Computed values

- Cd2AlSbSe2 (R3m): hybrid DFT (HSE06) computed band gap 1.09 eV
- ErNi2ScO5 (P-1): hybrid DFT (HSE06) (remark: 4f levels left out) computed band gap 4.81 eV
- kotoite-type magnesium orthoborate: DFT (r2SCAN) computed band gap 6.19 eV
- double perovskite Nd$_{2}$CoMnO$_{6}$: hybrid DFT (HSE06) (remark: 4f levels left out) computed band gap 2.72 eV
- scandium indium nitride Sc$_{2}$InN$_{2}$ (Pmmn): DFT (r2SCAN) computed band gap 0.00 eV
- copper molybdenum telluride Cu$_{2}$Mo$_{2}$Te$_{5}$ (P2$_{1}$/c): r²SCAN+rVV10 computed band gap 0.00 eV
- sodium iron selenide NaFeSe$_{2}$ (R3): r²SCAN+rVV10 computed band gap 1.05 eV
- ScSbO4 (Cmmm): DD-r²SCANH with spin-orbit coupling computed band gap 4.54 eV
- Hf1 O6 Rb2 Te1 (Fm$\bar{3}$m): hybrid DFT (HSE06) computed band gap 4.07 eV
- In2IrO5 (P-1), no spin: DFT (r2SCAN) computed band gap 0.00 eV
- manganese hafnium selenide Mn$_{2}$HfSe$_{4}$ (Cmmm): r²SCAN+rVV10 computed band gap 0.91 eV
- Be2 Cu1 N5 P2 (C2): hybrid DFT (HSE06) computed band gap 2.97 eV
- thorium iron silicide ThFe$_{4}$Si (P3m1): DFT (r2SCAN) computed band gap 0.00 eV
- CsMoO3F (P4bm): HSE06 with spin-orbit coupling computed band gap 2.87 eV
- barium molybdenum sulfide Ba$_{3}$MoS$_{6}$ (Pbcn): DFT (r2SCAN) computed band gap 0.93 eV
- KBiIrO6 (P312): hybrid DFT (HSE06) computed band gap 1.57 eV